Within scalar-relativistic CCSD(T), a neutral P atom interacting with a neutral Lu atom in vacuum (pair energy minus the sum of the isolated-atom energies, lowest state found) (remark: not checked against measurements) is found to have an energy relative to the separated atoms at R = 1.8 Å of 1.436 eV, an energy relative to the separated atoms at R = 2 Å of -1.614 eV and an energy relative to the separated atoms at R = 2.2 Å of -2.707 eV. a neutral Nb atom interacting with a neutral Tl atom in vacuum (pair energy minus the sum of the isolated-atom energies, lowest state found) was studied in scalar-relativistic PBE0 (remark: not checked against measurements; lacks spin-orbit coupling, which matters here), where its energy relative to the separated atoms at R = 1.8 Å equals 10.95 eV, its energy relative to the separated atoms at R = 2 Å equals 4.119 eV, its energy relative to the separated atoms at R = 2.2 Å equals 0.682 eV, its energy relative to the separated atoms at R = 2.4 Å equals -0.871 eV and its energy relative to the separated atoms at R = 2.6 Å equals -1.464 eV. Within scalar-relativistic Hartree-Fock, a neutral Ga atom interacting with a neutral Re atom in vacuum (pair energy minus the sum of the isolated-atom energies, lowest state found) (remark: not checked against measurements; lacks spin-orbit coupling, which matters here) is found to have an energy relative to the separated atoms at R = 1.6 Å of 14.23 eV, an energy relative to the separated atoms at R = 1.8 Å of 6.174 eV, an energy relative to the separated atoms at R = 2 Å of 2.635 eV and an energy relative to the separated atoms at R = 2.2 Å of 1.192 eV. Within scalar-relativistic ωB97M-V, a neutral Ar atom interacting with a neutral Rb atom in vacuum (pair energy minus the sum of the isolated-atom energies, lowest state found) (remark: not checked against measurements) is found to have an energy relative to the separated atoms at R = 0.5 Å of 1268.5 eV, an energy relative to the separated atoms at R = 0.6 Å of 729.1 eV, an energy relative to the separated atoms at R = 0.7 Å of 459.8 eV, an energy relative to the separated atoms at R = 0.8 Å of 305.8 eV, an energy relative to the separated atoms at R = 0.9 Å of 207.4 eV and an energy relative to the separated atoms at R = 1 Å of 141.2 eV. Within scalar-relativistic CCSD(T), a neutral H atom interacting with a neutral Re atom in vacuum (pair energy minus the sum of the isolated-atom energies, lowest state found) (remark: not checked against measurements; lacks spin-orbit coupling, which matters here) is found to have an energy relative to the separated atoms at R = 1 Å of 7.525 eV, an energy relative to the separated atoms at R = 1.1 Å of 3.453 eV, an energy relative to the separated atoms at R = 1.2 Å of 0.907 eV, an energy relative to the separated atoms at R = 1.3 Å of -0.637 eV and an energy relative to the separated atoms at R = 1.4 Å of -1.506 eV. a neutral Ru atom interacting with a neutral Bi atom in vacuum (pair energy minus the sum of the isolated-atom energies, lowest state found) was studied in scalar-relativistic MP2 (remark: not checked against measurements; lacks spin-orbit coupling, which matters here), where its energy relative to the separated atoms at R = 1.2 Å equals 132.8 eV, its energy relative to the separated atoms at R = 1.4 Å equals 56.05 eV, its energy relative to the separated atoms at R = 1.5 Å equals 34.98 eV, its energy relative to the separated atoms at R = 1.6 Å equals 21.45 eV, its energy relative to the separated atoms at R = 1.8 Å equals 6.337 eV and its energy relative to the separated atoms at R = 2 Å equals 0.028 eV. Within scalar-relativistic CCSD(T), a neutral Ne atom interacting with a neutral Ti atom in vacuum (pair energy minus the sum of the isolated-atom energies, lowest state found) (remark: not checked against measurements) is found to have an energy relative to the separated atoms at R = 0.9 Å of 69.48 eV, an energy relative to the separated atoms at R = 1 Å of 46.89 eV, an energy relative to the separated atoms at R = 1.1 Å of 31.19 eV, an energy relative to the separated atoms at R = 1.2 Å of 20.37 eV, an energy relative to the separated atoms at R = 1.3 Å of 13.18 eV and an energy relative to the separated atoms at R = 1.4 Å of 8.548 eV. a neutral Ru atom interacting with a neutral Re atom in vacuum (pair energy minus the sum of the isolated-atom energies, lowest state found) was studied in scalar-relativistic r2SCAN (remark: not checked against measurements), where its energy relative to the separated atoms at R = 0.35 Å equals 10939.3 eV, its energy relative to the separated atoms at R = 0.4 Å equals 7489.2 eV, its energy relative to the separated atoms at R = 0.45 Å equals 5200.9 eV, its energy relative to the separated atoms at R = 0.5 Å equals 3665.7 eV, its energy relative to the separated atoms at R = 0.6 Å equals 1963.6 eV and its energy relative to the separated atoms at R = 0.7 Å equals 1121.4 eV. Within scalar-relativistic ωB97M-V, a neutral Ga atom interacting with a neutral As atom in vacuum (pair energy minus the sum of the isolated-atom energies, lowest state found) (remark: not checked against measurements) is found to have an energy relative to the separated atoms at R = 0.6 Å of 900.3 eV, an energy relative to the separated atoms at R = 0.7 Å of 529.8 eV, an energy relative to the separated atoms at R = 0.8 Å of 298.8 eV, an energy relative to the separated atoms at R = 0.9 Å of 172.5 eV, an energy relative to the separated atoms at R = 1 Å of 103.6 eV and an energy relative to the separated atoms at R = 1.1 Å of 64.12 eV. Within scalar-relativistic MP2, a neutral Fe atom interacting with a neutral Bi atom in vacuum (pair energy minus the sum of the isolated-atom energies, lowest state found) (remark: not checked against measurements; lacks spin-orbit coupling, which matters here) is found to have an energy relative to the separated atoms at R = 1.8 Å of 5.335 eV, an energy relative to the separated atoms at R = 2 Å of 1.149 eV, an energy relative to the separated atoms at R = 2.2 Å of -0.382 eV and an energy relative to the separated atoms at R = 2.4 Å of -0.627 eV. Within scalar-relativistic CCSD(T), an isolated system of two neutral sodium atoms (pair energy minus the sum of the isolated-atom energies, lowest state found) (remark: not checked against measurements) is found to have an energy relative to the separated atoms at R = 0.35 Å of 847.7 eV, an energy relative to the separated atoms at R = 0.4 Å of 598.9 eV, an energy relative to the separated atoms at R = 0.45 Å of 436.0 eV, an energy relative to the separated atoms at R = 0.5 Å of 327.3 eV, an energy relative to the separated atoms at R = 0.6 Å of 202.6 eV and an energy relative to the separated atoms at R = 0.7 Å of 141.7 eV. a neutral F atom interacting with a neutral V atom in vacuum (pair energy minus the sum of the isolated-atom energies, lowest state found) was studied in scalar-relativistic LDA (remark: not checked against measurements), where its energy relative to the separated atoms at R = 0.125 Å equals 10235.9 eV, its energy relative to the separated atoms at R = 0.15 Å equals 7455.1 eV, its energy relative to the separated atoms at R = 0.2 Å equals 4276.0 eV, its energy relative to the separated atoms at R = 0.25 Å equals 2651.3 eV, its energy relative to the separated atoms at R = 0.3 Å equals 1758.5 eV and its energy relative to the separated atoms at R = 0.35 Å equals 1232.7 eV.